Calculated properties

Q: What does r²SCAN give for In3P2As (I-4m2)?
A: The lowest zone-center optical phonon frequency (negative if imaginary) is 57.42 1/cm.